First-principles data

Formula	Space group	Method	Result
lanthanum nickel phosphide (LaNi₅P₃)	#63	DFT-r2SCAN	net magnetic moment μ 0.0 μB/atom
K₂CoVO₄(OH)	#4	r2SCAN+U	mass density 2.82 g/cm3
TaRu₂ intermetallic	#71	DFT-r2SCAN	cell volume per atom 15 Å³/atom
Ni5H	I4/m	DFT-r2SCAN	net magnetic moment μ 0.5 μB/atom